Within rigid-ion Morse (force field), cubic perovskite strontium titanium oxide (uniaxial [001] strain of -1.5%) is found to have a ΔE vs. the undeformed cell of 1.533 meV per atom and a stress along the uniaxial loading direction (positive for tension) of -2.757 GPa. Within DFT-r2SCAN, Nb2VCN2 (P3m1, No. 156) is found to have a formation energy per atom of -1.0 eV per atom. Within DFT-PBE, ordered PbHf0.5Ti0.5O3 (Pmm2, No. 25) is found to have a lattice parameter along the a axis of 4.054 Å, a b of 8.012 Å, a lattice parameter c of 4.287 Å, a theoretical density of 8.786 g/cm³, a mean NN distance of 2.054 Å and a distance from titanium to the closest atom in its first coordination shell of 1.765 Å. Within PET-OMAD-S+D3(BJ) (machine-learned potential), ordered Hf0.75Zr0.25O2 (C2/m, No. 12) (-3% (001) biaxial strain) is found to have a volume of 12 Å^3/atom. SnCu2Ag (Pm, No. 6) was studied in DFT-r2SCAN, where its volume equals 16 Å^3/atom. half-Heusler titanium nickel stannide (+0.75% (001) biaxial strain) was studied in GW (G0W0 from PBE), where its computed band-gap energy equals 0.6 eV. MoW2Si6 (C2/m, No. 12) (-0.5% (001) biaxial strain) was studied in DFT-PBEsol, where its largest W–ligand distance in the first coordination shell equals 2.618 Å and its ε⊥ (normal to the (001) plane) equals 0.180 %. In2AuNi3 (P-3m1, No. 164) was studied in MACE-MPA-0 (machine-learned potential), where its c44 equals 31.65 GPa, its Poisson's ratio (Hill) equals 0.375, its longitudinal sound speed in the polycrystalline material equals 4.076 km s⁻¹, its aggregate shear-wave velocity VS equals 1.821 km s⁻¹ and its Debye temperature from elastic wave velocities equals 247.8 K. Co2YSi2 (I4/mmm, No. 139) was studied in RPBE, where its density of electronic states g(E) within roughly 0.2 eV on either side of the Fermi level equals 0.548 states/eV per atom. VWO4 (Cmmm, No. 65) (-1% (001) biaxial strain) was studied in DFT-PBE, where its volume equals 10 Å^3/atom. Within DFT-PBEsol, AlY2ScO6 (R3, No. 146) is found to have a formation energy per atom of -3.4 eV per atom. Within DFT-PBEsol, Al2Ni (I4/mmm, No. 139) is found to have a volume of 13 Å^3/atom.